Calculated properties

formula  symmetry  case  method  remark  result
MoF₅(NiPr₂) → MoF₅ + NiPr₂ (gas phase)  -  -  B2GP-PLYP-D3(BJ)//ωB97X-D3(BJ)  not checked against measurements  bond dissociation energy (BDE) at 0 K 2.39 eV
free-standing Hf₀.₅Zr₀.₅O₂ slab (parent phase: monoclinic P21/c, orientation: (1̄11), cation layers: 6)  -  Hf and Zr in alternate planes, with 2 H2O taken up on each face, doped with 2 Y for Hf and 1 O vacancy per 44 Å² cell, dopants in the outermost cation layer at the face with the higher vacuum level before doping  r²SCAN+rVV10  not checked against measurements; sensitive to the arrangement of H  dopant-induced change in the vacuum energy difference across the slab (surface with higher E_vac before doping minus the opposite surface) -1.48 eV
Ge(001)-(2×1):Cl  -  reaction GeCl2(g) + Cl* → GeCl3* (insertion in a surface bond) at a surface Sn atom next to Ge, surface cell area 2.56 nm²  transition-state theory on ωB97M-V//r²SCAN+rVV10 with a CCSD(T) cluster correction  not checked against measurements  log10 of the reaction rate per free site in s⁻¹ from the gas at 1 Torr and 300 °C -0.5; log10 of the reaction rate per free site in s⁻¹ from the gas at 1 Torr and 400 °C -0.3; log10 of the reaction rate per free site in s⁻¹ from the gas at 1 Torr and 500 °C -0.1; log10(k/s⁻¹) from the adsorbed state at 300 °C 8.6; log10(k/s⁻¹) from the adsorbed state at 400 °C 9.2; log10(k/s⁻¹) from the adsorbed state at 500 °C 9.6
bare (0001)-oriented titanium surface  -  ordered monolayer of the thiol C6H6S (R-SH → RS* + ½ H2, R = phenyl), molecules packed at 4.49 per nm², 2 to a cell  r²SCAN+rVV10 on rev-vdW-DF2 geometries  this kind of calculation missed its lab check; r2SCAN+rVV10's magnetism here may be an artefact; such changes were mostly too negative; a ring has leant over, and binds through its carbons; without spin, though the layer may be magnetic  work function shift ΔΦ on coating -1.98 eV
HZO  No. 7  Si substitutional on Hf paired with an O vacancy (Si_Hf–V_O), polar orthorhombic phase, Hf and Zr in alternate (001) planes, charge +1, spin 1/2, on the O site with 2 Hf and 2 Zr at a mean 2.19 Å, about C1 symmetry, nucleus: Zr with 6 O at 2.06 to 2.27 Å, 3.4 Å from the atom with the most spin  HSE06  this charge is never the stable one  ∫(ρ↑ − ρ↓) dV over the atom's Voronoi cell 0.167 electrons; PAW-sphere s spin population of the atom 0.010 electrons; p-orbital spin population in the atom's PAW sphere 0.004 electrons; d-orbital spin population in the atom's PAW sphere 0.076 electrons; f component of the site's PAW-sphere spin magnetisation 0.001 electrons
titanium nitride  No. 225  vacancy-assisted Os migration, on the N sublattice, in a pair with one N vacancy  RPBE on r²SCAN geometries  the same calculation in r2SCAN missed its lab check  Ea for diffusion at constant cv 2.02 eV
amorphous GeS2  -  reaction Ge-S + HBr → Ge-Br + H-S of one molecule with one Ge-S bond, at one 2.21 Å bond picked for a low transition state, with the attacked Ge bonded to 4 S, and the leaving S to 2 Ge at an angle of 99° to the bond  rev-vdW-DF2 on r²SCAN+rVV10 geometries  not checked against measurements; a learned potential made the glass  initial-state energy (molecule next to the bond) referenced to the free gas and the bare glass -0.47 eV
CH₂NH₂* → CH₂NH* + H* on Al/Ru-terminated RuAl(110)  -  -  rev-vdW-DF2  -  stretched N-H bond length in the TS geometry (bond breaking) 1.43 Å; magnitude of the imaginary frequency at the transition state in the rigid-slab approximation 1131 1/cm; q_ads(TS), net Bader charge -0.19 e; ZPE correction to Ea,fwd -0.23 eV